Q: What does DFT (PBEsol) give for Ga2In2PAs3 [R3m] ((10-10) biaxial strain, ε = +1%)?
A: The frequency of the lowest Γ-point optical mode (negative values denote imaginary frequencies) is 37.65 cm^-1.

Q: What does HSE06 hybrid DFT give for Ba2ZnIn [Fm-3m]?
A: The frequency of the lowest Γ-point optical mode (negative values denote imaginary frequencies) is 53.38 cm^-1.

Task: estimate the PET-MAD-S 1.6 (machine-learned potential) result for beta-WB [Cmcm] (-0.5% [001] uniaxial strain).
Answer: frequency of the lowest Γ-point optical mode (negative values denote imaginary frequencies) 147.6 cm^-1

Task: estimate the HSE06 hybrid DFT result for MnP-type NiSi [Pnma] ((100) biaxial strain, ε = +2%).
Answer: frequency of the lowest Γ-point optical mode (negative values denote imaginary frequencies) 149.0 cm^-1

Task: estimate the DFT (PBEsol) result for vacancy-ordered double perovskite Cs2HfBr6 [Fm-3m].
Answer: frequency of the lowest Γ-point optical mode (negative values denote imaginary frequencies) 30.07 cm^-1, average high-frequency dielectric constant 3.523, directionally averaged long-wavelength refractive index 1.877 and ne − no 0.000

Task: estimate the HSE06 hybrid DFT result for Ag2AsS3 [Imm2] ((100) biaxial strain, ε = -3%) (remark: doubtful: it relaxed to a cell whose proportions differ from the given one's by over 8%).
Answer: frequency of the lowest Γ-point optical mode (negative values denote imaginary frequencies) 40.12 cm^-1

Task: estimate the r2SCAN meta-GGA result for Sr4S2BrCl3 [Cm].
Answer: frequency of the lowest Γ-point optical mode (negative values denote imaginary frequencies) 63.70 cm^-1, average high-frequency dielectric constant 3.139 and directionally averaged long-wavelength refractive index 1.772

Task: estimate the DFT (PBEsol) result for KCdSbI5Br [P1].
Answer: frequency of the lowest Γ-point optical mode (negative values denote imaginary frequencies) 20.80 cm^-1, average high-frequency dielectric constant 4.798 and directionally averaged long-wavelength refractive index 2.190

Task: estimate the HSE06 hybrid DFT result for SrAg2Ga [R-3m] (+0.8% uniaxial strain along [1-100]).
Answer: frequency of the lowest Γ-point optical mode (negative values denote imaginary frequencies) 43.82 cm^-1

Task: estimate the r2SCAN meta-GGA result for Ru2NbTi [P4/mmm] (applied [100]–[001] shear of +2.4%).
Answer: frequency of the lowest Γ-point optical mode (negative values denote imaginary frequencies) 112.2 cm^-1

Task: estimate the DFT-LDA result for Sc2SbBi [P63/mmc].
Answer: frequency of the lowest Γ-point optical mode (negative values denote imaginary frequencies) 59.97 cm^-1

Task: estimate the r2SCAN+D3(BJ) result for PbZr2GeS6Se2 [Cm] ((100) biaxial strain, ε = +1%).
Answer: frequency of the lowest Γ-point optical mode (negative values denote imaginary frequencies) 30.27 cm^-1